Simulation summary

Q: What does GGA-PBE give for IrPdCo2Ge4 [Pm]?
A: The energy of formation is -0.27 eV/atom.

When CuAu3 (phase not stated) is measured, the formation enthalpy is -16.1 kJ/mol (298 K).
Q: What does WC give for L12-ordered CuAu3?
A: The energy of formation is -0.01 eV/atom.

Q: What does MACE-MPA-0 (machine-learned potential) give for FeCoCu [P3m1, trigonal]?
A: The energy of formation is 0.09 eV/atom.

Task: estimate the DFT-LDA result for Sc2BiAlO6 [R3, rhombohedral].
Answer: energy of formation -3.17 eV/atom

Task: estimate the GGA-PBEsol result for Cd2Si2Sb3I3 [Cm, monoclinic] (remark: doubtful: it includes the strain energy of another functional's geometry).
Answer: energy of formation -0.11 eV/atom

Task: estimate the GGA-PBEsol result for Ti3Co3GeSi2 [P-62m, hexagonal].
Answer: energy of formation -0.78 eV/atom

Q: What does GGA-PBE give for Li2AgBi [Fm-3m, cubic]?
A: The energy of formation is -0.37 eV/atom.

Task: estimate the SevenNet-0+D3(BJ) (machine-learned potential) result for MgZnSe2 [Pmn21].
Answer: energy of formation -0.95 eV/atom

Q: What does GGA-PBEsol give for Bi2Sc4InGaN8 [Cmmm]?
A: The energy of formation is -0.70 eV/atom.

Task: estimate the GGA-PBEsol result for Co6AsP [C2].
Answer: energy of formation -0.23 eV/atom

Q: What does MACE-MPA-0 (machine-learned potential) give for Ta3Te2 [Aem2]?
A: The energy of formation is -0.20 eV/atom.

Q: What does r2SCAN meta-GGA give for AuInGa4Se8 [F-43m, cubic] (remark: doubtful: it includes the strain energy of another functional's geometry)?
A: The energy of formation is -0.49 eV/atom.

When InS (Pnnm) is measured, the formation enthalpy is -140.6 kJ/mol (298 K).
Task: estimate the PBE+D3 result for InS [R3m, rhombohedral].
Answer: energy of formation -0.64 eV/atom

Task: estimate the GGA-PBEsol result for ScYAl2O6 [R3, rhombohedral].
Answer: energy of formation -3.36 eV/atom

Q: What does PET-OMAD-S (machine-learned potential) give for InAlN2 [P-6m2, hexagonal]?
A: The energy of formation is -0.41 eV/atom.

Q: What does SevenNet-0 (machine-learned potential) give for Be3CaO4 [Amm2, orthorhombic]?
A: The energy of formation is -2.51 eV/atom.

Q: What does PET-OMAD-S (machine-learned potential) give for NbSiC2 [P-3m1, trigonal] (remark: doubtful: it includes the strain energy of another functional's geometry)?
A: The energy of formation is 0.17 eV/atom.

Task: estimate the rSCAN result for Co3Pt2Ni3 [P4mm, tetragonal] (remark: doubtful: it includes the strain energy of another functional's geometry).
Answer: energy of formation -0.09 eV/atom

Task: estimate the MACE-MPA-0 (machine-learned potential) result for VMoN2 [P-6m2, hexagonal].
Answer: energy of formation -0.67 eV/atom

Task: estimate the SevenNet-l3i5 (machine-learned potential) result for FeIr2Ni [P-6m2].
Answer: energy of formation 0.01 eV/atom

When TiC (Fm-3m) is measured, the formation enthalpy is -183.7 kJ/mol (298 K, composition close to stoichiometric).
Task: estimate the r2SCAN meta-GGA result for rock-salt TiC [Fm-3m].
Answer: energy of formation -1.05 eV/atom

Task: estimate the GGA-PBE result for NaLuHf2O6 [Pmm2] (remark: doubtful: it includes the strain energy of another functional's geometry).
Answer: energy of formation -3.19 eV/atom

As measured, YAlO3 (perovskite, Pnma) has a formation enthalpy of -1813.4 kJ/mol (298 K).
Task: estimate the revPBE result for YAlO3 [R-3c, rhombohedral] (remark: doubtful: it includes the strain energy of another functional's geometry).
Answer: energy of formation -3.07 eV/atom

Task: estimate the PET-OMat-S (machine-learned potential) result for La2Cu2I [P-6m2, hexagonal].
Answer: energy of formation -0.65 eV/atom

Task: estimate the GGA-PBE result for Au3CuSn4 [Pmma, orthorhombic] (remark: doubtful: it includes the strain energy of another functional's geometry).
Answer: energy of formation -0.11 eV/atom

Task: estimate the PW91 result for Ba2TiPbO6 [P4/mmm] (remark: doubtful: it includes the strain energy of another functional's geometry).
Answer: energy of formation -2.47 eV/atom

Q: What does PET-OMat-S (machine-learned potential) give for Zr2Hf3N5 [R-3m, rhombohedral]?
A: The energy of formation is -1.81 eV/atom.

Task: estimate the PBEsol+D3 result for MgCdGa4O8 [F-43m] (remark: doubtful: it includes the strain energy of another functional's geometry).
Answer: energy of formation -2.04 eV/atom

Task: estimate the DFT-LDA result for ScSnSe2I [I-4m2, tetragonal].
Answer: energy of formation -0.91 eV/atom

Q: What does MACE-MPA-0 (machine-learned potential) give for HfRu3Nb2N6 [P3m1, trigonal] (remark: doubtful: it relaxed to a cell whose proportions differ from the given one's by over 8%)?
A: The energy of formation is -0.34 eV/atom.

Q: What does rev-vdW-DF2 give for PtSSe [P3m1, trigonal] (P3m1 ordering, 12% unlike pairs) (remark: doubtful: it includes the strain energy of another functional's geometry)?
A: The energy of formation is -0.43 eV/atom.

Q: What does GGA-PBEsol give for InNbC2 [P63mc]?
A: The energy of formation is 0.57 eV/atom.